- CoPt2Rh6 [C2/m]: r²SCAN + SOC orbital contribution to the Co magnetic moment with spins oriented along [0.05 0 1] 0.085 μB, orbital contribution to the Pt magnetic moment with spins oriented along [0.05 0 1] 0.009 μB, Pt orbital moment for magnetization along the b axis 0.013 μB
- Fe2Li4O5 [Cmmm]: r²SCAN + SOC m_orb(Fe) for M ∥ [2 −1 0] 0.017 μB, orbital contribution to the Fe magnetic moment with spins oriented along [1 0.21 0] 0.017 μB